| Formula | Space group | Functional | Calculated band gap E_g [eV] |
|---|---|---|---|
| NaTlReF6 | P-31c, No. 163 | HSE06 | 4.15 |
| BaNpO4(OH)·H2O | P-1, No. 2 | HSE06 | 3.58 |
| RaCd2P2 | P-3m1, No. 164 | HSE06 | 1.24 |
| C6H3Li2N3O7 | P2_1, No. 4 | HSE06 | 4.27 |